{"formula": "C1 Zr4", "sg": "Pm-3m", "xc": "DFT (r2SCAN)", "DOS within ~0.4 eV of E_F [states/eV per atom]": 1.098}
{"formula": "Cu1 Pd1 Se2 Te2", "sg": "P2/m", "case": "superlattice period 1 + 1", "xc": "LDA (VWN)", "DOS within ~0.4 eV of E_F [states/eV per atom]": 0.539}
{"formula": "Hf2Sc2IrNi2Zn", "sg": "R-3m", "case": "2 + 2 superlattice", "xc": "DFT-PBEsol", "DOS within ~0.4 eV of E_F [states/eV per atom]": 0.739}
{"formula": "Nb1 Ta1 Tl2 Zn4", "sg": "P4/mmm", "case": "superlattice period 1 + 1", "xc": "revTPSS", "DOS within ~0.4 eV of E_F [states/eV per atom]": 0.311}
{"formula": "W4Cr", "sg": "R-3m", "xc": "DFT (LDA)", "DOS within ~0.4 eV of E_F [states/eV per atom]": 0.614}
{"formula": "Au2 Ni1 Zn1", "sg": "P4/mmm", "xc": "DFT-PBEsol", "DOS within ~0.4 eV of E_F [states/eV per atom]": 0.380}
{"formula": "FeB-type titanium monosilicide", "sg": "Pnma", "xc": "optB86b-vdW", "DOS within ~0.4 eV of E_F [states/eV per atom]": 0.420}
{"formula": "Cu4 Ge2 S3 Se3", "sg": "Pmm2", "case": "superlattice period 1 + 1", "xc": "TM", "DOS within ~0.4 eV of E_F [states/eV per atom]": 0.168}